Q: What does DFT (PBEsol) give for BaPd₂CTe (P4mm) (biaxially strained by -3% in the (001) plane)?
A: The volume is 20.1 Å3/atom.

Q: What does Stillinger-Weber (force field) give for Cd₂Zn₆S₇Se (Cm)?
A: The volume is 21.4 Å3/atom.